[HSE06] Ba₂Pt₃CuGe₄ in P4̄m2, Cu_Pt⁰ (4-fold site), relative to the pure elements, supercell of 30 atoms (remark: doubtful: it includes the strain energy of another functional's geometry): ΔE_f = 1.24 eV
[LDA] Zr₇C₃N₄ in C2/m, V_Zr⁰ (site 1 of 4), relative to the pure elements, supercell of 42 atoms (remark: doubtful: it includes the strain energy of another functional's geometry): ΔE_f = 6.89 eV
[PBEsol] La2YSn in P4/mmm, neutral Y-on-Sn antisite, 32-atom cell, from the pure elements: ΔE_f = 2.74 eV
[LDA] Cd3Hg2Te5 in Cm, neutral Te vacancy (next to 3 Cd and 1 Hg), 30-atom cell, from the pure elements (remark: doubtful: it includes the strain energy of another functional's geometry): ΔE_f = 2.31 eV